First-principles data

## NbOClBr2 (C2), -1.6% uniaxial strain along [100]
TASK results
theoretical smallest direct gap: 2.725 eV

## Sr2ZnO3 (Imm2), at the lattice parameters of Sr2CdO3
HSE06 results
theoretical smallest direct gap: 3.236 eV

## NaAlSbH (P63mc), at the lattice parameters of NaAlAsH
DD-PBE0 results
theoretical smallest direct gap: 3.379 eV

## YSc5WO12 (P1), ε_biax = +2% in the (001) plane, all other strains zero
HSE06 results
theoretical smallest direct gap: 4.758 eV